When P21/c SrBiO3(011) on Pnna BiNbO4(010) is calculated with r²SCAN+rVV10, the interface separation energy is 1.17 J/m^2, the shortest interatomic distance across the interface is 2.12 Å and the interface dipole potential is -0.58 eV.